DFT results

When Li8ZrO6 [R-3, rhombohedral] is calculated with revTPSS, the calculated electronic band gap is 5.11 eV.